Simulation summary

PBEsol run on Mg2Ir5SiB2 [P4/mbm] finished: PBEsol orientation-averaged coefficient of linear thermal expansion α at 300 K in the full quasiharmonic approximation = 8.0 ×10⁻⁶ K⁻¹, magnitude ratio of negative to positive mode contributions to the CTE at 300 K (PBEsol) = 0.0 %